At the transition-state theory on optB88-vdW//r2SCAN+rVV10 level, the reaction O-H* + Y(MeCp)3 → O-Y(MeCp)2* + MeCpH (Y(MeCp)3 = tris(methylcyclopentadienyl)yttrium) at a full inhibitor layer of butanethiol (bound by BuSH + OH* → C4H9S* + H2O; 3.3 per nm²) on OH-terminated amorphous HfO$_{2}$ (6.7 OH nm⁻²) (1.19 nm² cell, gas at 10 Pa) (remark: not checked against measurements; a spectator ligand has slipped on or left its metal; a surface atom is drawn up, over an unknown barrier; an unconfirmed saddle; crowded by its periodic images; one patch of a glass that a learned potential made; the separated products may be too high; with estimated vibrations) shows a common logarithm of the net per-site reaction rate in s⁻¹ at 150 °C, competition from other reactions ignored of -12.1, a common logarithm of the net per-site reaction rate in s⁻¹ at 250 °C, competition from other reactions ignored of -10.3 and a common logarithm of the net per-site reaction rate in s⁻¹ at 350 °C, competition from other reactions ignored of -9.2.
At the transition-state theory on HSE06-D3(BJ)//r2SCAN+rVV10 level, the reaction O-H* + Al(iBu)3 → O-Al(iBu)2* + isobutane (Al(iBu)3 = triisobutylaluminium) at a full inhibitor layer of (dimethylamino)trimethylsilane (bound by SiMe3(NMe2) + H* → SiC3H9* + C2H7N; 0.7 per nm²) on methylated amorphous SiO$_{2}$ as a model for SiOCH, with 2.8 Si–CH$_{3}$ nm⁻² and 1.4 OH nm⁻² (1.45 nm² cell, gas at 10 Pa) (remark: not checked against measurements; one patch of a glass that a learned potential made; the slab may have a lower form; with estimated vibrations) shows a common logarithm of the net per-site reaction rate in s⁻¹ at 150 °C, competition from other reactions ignored of -11.1, a common logarithm of the net per-site reaction rate in s⁻¹ at 250 °C, competition from other reactions ignored of -9.7 and a common logarithm of the net per-site reaction rate in s⁻¹ at 350 °C, competition from other reactions ignored of -8.8.
At the transition-state theory on optB88-vdW//r2SCAN+rVV10 level, the reaction HfCl4 → HfCl3* + Cl* at a full inhibitor layer of phenylphosphonic acid (bound by PhPO3H2 → PC6H6O3* + ½ H2; 2.0 per nm²) on bare tungsten(110) (1.48 nm² cell, gas at 10 Pa) (remark: not checked against measurements; the product can fall back, so it assumes a further step that takes 1 s; with estimated vibrations) shows a common logarithm of the net per-site reaction rate in s⁻¹ at 150 °C, competition from other reactions ignored of -3.6, a common logarithm of the net per-site reaction rate in s⁻¹ at 250 °C, competition from other reactions ignored of -4.8 and a common logarithm of the net per-site reaction rate in s⁻¹ at 350 °C, competition from other reactions ignored of -6.3.
According to transition-state theory on rev-vdW-DF2//r2SCAN+rVV10, the reaction RuCpEt(CO)2 → Ru(C5H5)Et(CO)* + CO* (RuCpEt(CO)2 = dicarbonyl(cyclopentadienyl)(ethyl)ruthenium) on clean TiN (100) facet (1.16 nm² cell, gas at 10 Pa) (remark: this method missed its lab check on sticking probabilities; the product can fall back, so it assumes a further step that takes 1 s; with estimated vibrations) has a common logarithm of the net per-site reaction rate in s⁻¹ at 150 °C, competition from other reactions ignored of -7.8, a common logarithm of the net per-site reaction rate in s⁻¹ at 250 °C, competition from other reactions ignored of -9.3, a common logarithm of the net per-site reaction rate in s⁻¹ at 350 °C, competition from other reactions ignored of -10.4 and a common logarithm of the net per-site reaction rate in s⁻¹ at 450 °C, competition from other reactions ignored of -11.2.